Q: What does rVV10 give for HfPtSe3Te in P3m1 (+1.5% biaxial strain in the (0001) plane)?
A: The volume is 26.0 A^3/atom.

Q: What does sX-LDA give for tetrachloroplumbane in I-42m, tetragonal (1.5 GPa)?
A: The calculated energy gap is 2.39 eV.